[RPA@r2SCAN] Sr2MnMoO6 in I4/m (remark: doubtful: it includes the strain energy of another functional's geometry): formation energy = -2.6 eV per atom
[DFT (LDA)] Sc2CuGaO5 in P3m1, #156 (remark: doubtful: it includes the strain energy of another functional's geometry): formation energy = -2.7 eV per atom